| Compound | Symmetry | System | Method | Arsenic-75 quadrupolar coupling constant CQ [MHz] | net unpaired spin inside the atomic Voronoi polyhedron [electrons] |
|---|---|---|---|---|---|
| zinc-blende GaAs | F-43m | O on As's site next to a vacancy of Ga, charge 0, spin 1, about Cs symmetry, nucleus: As with 4 Ga at 2.45 to 2.49 Å, 6.77 Å from the atom with the most spin, mean of 2 alike | r2SCAN on HSE06 geometries | 17.2 | 0.030 |